KLi2VO4 [I-42m]; DFT (r2SCAN); lowest optical phonon at the zone centre (negative if imaginary): 158.4 cm⁻¹; mean electronic relative permittivity: 3.043; long-wavelength refractive index (mean over directions): 1.744; birefringence (extraordinary less ordinary index): 0.038
Ta2Nb2GeSi [P4mm], on the lattice of Ta2Zr2GeSi; DFT-PBEsol; density of states within about 0.2 eV of the Fermi level: 0.540 states/eV per atom
LaNbSe4 [I41/a]; DFT-PBEsol; volume: 27.5 Å³ per atom
Ti2MoCu [Fm-3m]; EAM (force field); longitudinal speed of sound in a polycrystal: 5.346 km/s; transverse speed of sound in a polycrystal: 2.712 km/s; elastic Debye temperature: 359.6 K